Calculated properties

An ordered monolayer of the amine C8H19N (R-NH2 → RNH2*, R = octyl) on pristine (111) facet of Rh (4.02 molecules per nm², 1 per cell) was studied in optB88-vdW on rev-vdW-DF2 geometries (remark: not checked against measurements), where its reaction energy per molecule relative to the uncoated surface and gas-phase molecules (negative = favorable) equals -1.98 eV.